Crystal  System  Theory  Remark  log10 of the uptake rate ratio of Cu(111) to Al2O3 at 250 °C  log10 of the uptake rate ratio of Cu(111) to Al2O3 at 350 °C
bare Cu(111) surface relative to amorphous Al2O3 with 7.2 OH nm⁻²  initial uptake of trimethylaluminium after the inhibitor acetic acid (100 Pa; a full layer wherever it stays), precursor gas at 10 Pa  transition-state theory on optB88-vdW//r2SCAN+rVV10 (no better than guessing on published processes)  r2SCAN+rVV10 missed its lab check on sticking probabilities; first steps on ideal surfaces, not a film's selectivity; one patch of a glass that a learned potential made; the slab has a lower form; this approach missed its lab check on selectivity; uptake on Al2O3 is rough; uptake on Cu(111) is rough  1.3  0.7